Calculated properties

Compound & Case & Functional & Remark & Segregation energy ΔE$_{seg}$ from a bulk Mo substitutional site (negative if bound) [eV] \\
\hline
Cu solute at the Σ13 (431)/[$\bar{1}$11] symmetrical tilt grain boundary of bcc Mo & most stable interstitial site, solute coverage of 1 atom per 1.01 nm² & DFT (r2SCAN) & this method missed its lab check & 0.14 \\